Calculated properties

According to r2SCAN meta-GGA, intermetallic LaMnNi4 [Cccm] has a formation energy per atom of -0.25 eV atom⁻¹. Measurements on LaMnNi4 (P6/mmm) find a formation enthalpy of -133.9 kJ/mol (298 K).